According to LAK on r2SCAN geometries, an O atom (bonded to 2 In and 1 Zn; 3.30 Å from the defect) at interstitial H (charge +1; as a hydroxyl; nearest metals Ga at 2.5 Å, In at 2.7 Å, In at 2.7 Å, In at 2.8 Å and Zn at 3.1 Å) in amorphous InGaZnO4 of low density (5.53 g/cm³) (remark: such values missed their lab check; a learned potential made the glass) has a ¹⁷O C_Q of 5.13 MHz.